First-principles data

compound; symmetry; functional; result
nickel gold phosphide Ni3AuP8; R-3, no. 148; r2SCAN; "abs(CQ) for Au 11.8 MHz; highest NQR transition frequency for Au 5.90 MHz"
actinium protactinium platinum germanide AcPaPt2Ge2; P-3m1, no. 164; r2SCAN; "abs(CQ) for Ge 0.838 MHz; highest NQR transition frequency for Ge 0.140 MHz"
cesium mercury indium bromide Cs2HgIn2Br6; P-1, no. 2; r2SCAN+rVV10; "abs(CQ) for Hg 68.6 MHz; highest NQR transition frequency for Hg 37.2 MHz"
Ba2MnTeO6; Fm-3m, no. 225; r2SCAN+U; "abs(CQ) for Mn 0.078 MHz; highest NQR transition frequency for Mn 0.023 MHz"
cesium mercury nickel fluoride Cs3Hg2NiF9; P-3m1, no. 164; r2SCAN+U; "abs(CQ) for Ni 0.109 MHz; highest NQR transition frequency for Ni 0.055 MHz"
La-Au-Ga compound LaAuGa3; I-4m2, no. 119; r2SCAN; "abs(CQ) for Au 240 MHz; highest NQR transition frequency for Au 120 MHz"
Mg-Ir-Al compound MgIrAl2; Cmcm, no. 63; r2SCAN; "abs(CQ) for Ir 68.8 MHz; highest NQR transition frequency for Ir 38.2 MHz"
silver mercury gold iodide Ag2HgAuI6; P1, no. 1; r2SCAN+rVV10; "abs(CQ) for Au 182 MHz; highest NQR transition frequency for Au 97.3 MHz"
NiIrZn; I4mm; r2SCAN; "abs(CQ) for Ir 165 MHz; highest NQR transition frequency for Ir 82.6 MHz"
Ni-Ir compound NiIr2; Immm, no. 71; r2SCAN; "abs(CQ) for Ir 118 MHz; highest NQR transition frequency for Ir 59.1 MHz"
Mg2Ir2Zn3; C2/m; r2SCAN; "abs(CQ) for Ir 91.9 MHz; highest NQR transition frequency for Ir 51.5 MHz"
Sr-Ir-Ga compound SrIrGa; P4/nmm, no. 129; r2SCAN; "abs(CQ) for Ir 505 MHz; highest NQR transition frequency for Ir 253 MHz"
yttrium palladium gold boride YPd3AuB; P6/mmm, no. 191; r2SCAN; "abs(CQ) for Au 324 MHz; highest NQR transition frequency for Au 162 MHz"
Mg-Hf-Ir compound MgHf2Ir2; P4/mbm, no. 127; r2SCAN; "abs(CQ) for Hf 1708 MHz; highest NQR transition frequency for Hf 362 MHz; iridium electric field gradient (Vzz) 7.51 ×10²¹ V/m²; EFG asymmetry parameter η at the Ir site 0.99; abs(CQ) for Ir 148 MHz; highest NQR transition frequency for Ir 85.3 MHz"
cesium calcium mercury chloride Cs3CaHg2Cl9; P-3m1, no. 164; r2SCAN+rVV10; "abs(CQ) for Hg 0.696 MHz; highest NQR transition frequency for Hg 0.348 MHz"
lanthanum iridium palladium carbide La2IrPdC; P4/mmm, no. 123; r2SCAN; "abs(CQ) for Ir 1551 MHz; highest NQR transition frequency for Ir 776 MHz"